RPBE predicts that dangling bond on a silicon atom with two Si and one O nearest neighbors, in the vicinity of the HfSiO4/Si(001) interface (0.7 Å into the Si from interface 1, the upper (001) face of Si against HfSiO4, total charge 0, reaction: Si• + H2 → Si-H + H) (remark: one path at one site in one model; the same calculation in HSE06 missed its lab check) has a reaction energy ΔE_r with non-interacting reactants and non-interacting products of 1.24 eV.
HISS gives an unsaturated bond on a Ga atom bonded to three N atoms, close to the interface of Si3N4 on the polar faces of GaN (0.6 Å into the GaN from interface 1, the Ga face, (0001), of GaN against Si3N4, total charge 0, reaction: Ga• + H2 → Ga-H + H) (remark: one path at one site in one model; not checked against measurements) a reaction energy ΔE_r with non-interacting reactants and non-interacting products of 1.06 eV.